Computed values

Al₂AsBi (space group #122), (110) slab, slab thickness = 6.4 Å / rev-vdW-DF2 (remark: doubtful: it includes the strain energy of another functional's geometry) / surface energy per unit area 0.69 J m⁻²
Co₂IrPdSi₂ (space group #115) / r2SCAN / unit-cell edge length a 3.855 Å / lattice parameter c 5.457 Å / mass density 9.678 g/cc / mean nearest-neighbour (NN) spacing 2.354 Å / average distance between Ir and its 4 nearest neighbours 2.339 Å
ScPd2In2 (space group P-3m1), (0001) surface, 10.9 Å film / PBEsol+DMFT / calculated bandgap energy 0.00 eV
SrIr₂In₂ (space group #139), (100) slab, slab thickness = 9.0 Å / PBEsol (remark: doubtful) / mean density of states in a window of roughly ±0.2 eV centred on EF 0.486 states/eV per atom
Ti₂MoMn₃ (space group #123) / PET-OMat-S (machine-learned potential) / ΔEf -0.25 eV atom⁻¹
Mg₂SnGeN₄ (space group #7), substitutional copper on the magnesium site (CuMg) (site 1 of 2), dopant: Cu, 25% / WC / total spin magnetic moment of the cell 1 Bohr magnetons / maximum site-projected spin moment 0.466 Bohr magnetons
HfZr₂TiSe₈ (space group #156), substitutional tellurium on the selenium site (TeSe) (site 7 of 8), 1 of 32 replaced / rev-vdW-DF2 (remark: doubtful: it includes the strain energy of another functional's geometry) / energy of substitution 0.71 eV
SrHSBr (space group #186), (11-20) slab, slab thickness = 11.7 Å / PBEsol / E_vac − E_VBM 5.79 eV
ZrSSe (space group #8) / HSE06+D3 / mass density 4.529 g/cc / mean nearest-neighbour (NN) spacing 2.589 Å / unit-cell edge length a 13.91 Å / length of lattice vector b 3.717 Å / lattice parameter c 8.985 Å / conventional unit-cell parameter β 106.7 °
Mg₂Rh (space group #63), (110) slab, slab thickness = 12.4 Å / r2SCAN / mean density of states in a window of roughly ±0.2 eV centred on EF 0.373 states/eV per atom
SrCuInSe₃ (space group #11), (010) slab, slab thickness = 8.1 Å / r2SCAN / surface energy per unit area 0.43 J m⁻²
Fe₄PdPtNi₁₀ (space group #10) / EAM (force field) / mean atomic volume 11.5 Å3/atom
Mg₂La (space group #194), neutral vacancy on the magnesium sublattice (VMg) (site 1 of 2), La-rich case, periodic cell with 36 atoms / HSE06 (remark: doubtful: it includes the strain energy of another functional's geometry) / formation energy 1.07 eV
ScCuGa (space group #62) / AM05 / mean density of states in a window of roughly ±0.4 eV centred on EF 0.613 states/eV per atom
Au₂InAl₃ (space group #115), neutral gold self-interstitial (Auᵢ), periodic cell with 24 atoms / r2SCAN+D3(BJ) / mean density of states in a window of roughly ±0.4 eV centred on EF 0.242 states/eV per atom
Ba₃Mg₂ (space group #123), (110) slab, slab thickness = 12.1 Å / r2SCAN / mean nearest-neighbour (NN) spacing 3.693 Å / slab thickness d between the centres of the outermost atoms 9.498 Å / shortest nearest-neighbor distance 3.570 Å
wolframite-type nickel molybdate, substitutional tantalum on the molybdenum site (TaMo), 1 of 4 replaced / SOGGA11 (remark: doubtful) / total spin magnetic moment of the cell 7.053 Bohr magnetons
LaScAl₂ (space group #225), neutral antisite scandium on the aluminum sublattice (ScAl), periodic cell with 32 atoms / r2SCAN+SOC / mean density of states in a window of roughly ±0.4 eV centred on EF 0.558 states/eV per atom
InRhBr₆ (space group #5) / sX-LDA (remark: doubtful) / directional harmonic mean hole mass ⟨1/mh*⟩⁻¹ 2.270 m₀
Sc4RuIr3 (space group I4/mmm), Hf substituting for Sc, 1 in 16 / N12 (remark: doubtful: it includes the strain energy of another functional's geometry) / energy of substitution -0.47 eV
LaNiSb (space group #194), (11-20) slab, slab thickness = 8.7 Å / r2SCAN+rVV10 / surface energy per unit area 1.32 J m⁻²
palmierite-type Ba₃Nb₂O₈, substitutional hafnium on the barium site (HfBa) (4-fold site), 1 of 6 replaced / r2SCAN+D3(BJ) / energy of substitution 4.78 eV
RhPtAl₂ (space group #65), neutral vacancy on the platinum sublattice (VPt), 32-atom cell, chemical potentials of the pure elements / PBEsol / formation energy 1.76 eV
Ag₂CuSnSe₄ (space group #82) / HSEsol / calculated bandgap energy 0.00 eV
SrFeO₆I (space group #149) / PBEsol+U+SOC (remark: not the ground state) / maximum site-projected spin moment 4.251 Bohr magnetons / max. abs. orbital moment on a single atom 0.018 Bohr magnetons
Sr₂ZnGa₄Al₃ (space group #115), neutral antisite aluminum on the gallium sublattice (AlGa) (site 1 of 3), periodic cell with 30 atoms / PBEsol / mean density of states in a window of roughly ±0.4 eV centred on EF 0.252 states/eV per atom
Ga₅PAs₃Sb (space group #160), (11-20) slab, slab thickness = 6.1 Å / WC / E_vac − E_VBM 5.00 eV
SrNi2TeO6 (space group R3), neutral Ni vacancy (site 2 of 2), 40-atom cell, from the pure elements / PBEsol / formation energy 0.34 eV
Cu₂AlFeS₄ (space group #82) / PBEsol (remark: doubtful) / mixing energy relative to CuAlS₂ and CuFeS₂ in the I-42d structure 13.79 meV/atom
Ir2CoZn (space group I-4m2) / PBEsol+SOC / mean density of states in a window of roughly ±0.2 eV centred on EF 0.893 states/eV per atom
ScHfGa₆ (space group #123), neutral vacancy on the scandium sublattice (VSc), periodic cell with 32 atoms / r2SCAN / average outward displacement of the defect's nearest neighbors -0.112 Å / max. displacement of host atoms 0.118 Å
MgIn2Te4 (space group Ama2) / MS2 (remark: doubtful: it includes the strain energy of another functional's geometry) / ΔEf -0.48 eV atom⁻¹